Q: What does a mean-field microkinetic model on r²SCAN+rVV10//rev-vdW-DF2 (worse than guessing on published processes) give for CH3CH2OH-based thermal ALD of ruthenium from [Ru(acac)2(CO)2] on Ru(0001) (doses: 10 Pa for 2 s then 100 Pa for 10 s, with 5 s purges, acac: acetylacetonate) (remark: this model missed its lab check; the model has no sink for the precursor's carbon, so any that stays limits growth; no growth of Ru, with solid C favoured; that may be false, as this functional puts deposition too far uphill)?
A: The net Ru growth per cycle (100 °C) is 0.00 atoms/nm², the net Ru growth per cycle (200 °C) is 0.00 atoms/nm², the net Ru growth per cycle (300 °C) is 0.00 atoms/nm² and the net Ru growth per cycle (400 °C) is 0.00 atoms/nm².